Calculations on BaO₃Ta (#221) (wavelength: 496, thickness: 200) with DFT (r2SCAN) yield a polarization contrast in reflectance at 496 nm of 0 points.